WC run on RuPdSb [No. 216] finished: density of states within about 0.2 eV of the Fermi level = 0.611 states/eV per atom, mean Fermi velocity = 4.933 10⁵ m/s
r2SCAN run on ordered Sc2Al0.5In0.5Si2 [No. 83], +2.25% shear, axes [110] and [001] finished: density of states within about 0.2 eV of the Fermi level = 0.334 states/eV per atom, energy relative to the unstrained cell = 2.562 meV/atom, shear stress = 2.030 GPa